First-principles data

According to PBEsol on HSE06 geometries, interstitial H (charge -1; 2.3 Å into the amorphous SiO2 from the interface; nearest its centre are H at 0.0 Å, Si at 1.5 Å and O at 2.4 Å) in a stack of amorphous HfO2/amorphous SiO2 heterostructure (remark: atoms' shifts narrowly missed their lab check; one small model of the interface) has a change in O 1s binding energy on introducing the defect (initial-state model, single atom, higher in value of 2 kinds of site 2.4 Å from the defect centre) of -0.80 eV, a defect-induced ΔE_B(O 1s) (initial state, one atom 2.6 Å from the defect center, 3rd highest of 3 distinct values there) of -0.59 eV and a defect-induced O 1s XPS binding energy shift in the initial-state approximation for an atom located 2.6 Å from the center of the defect, ranked 2nd of the 3 types there in descending order of value of -0.41 eV.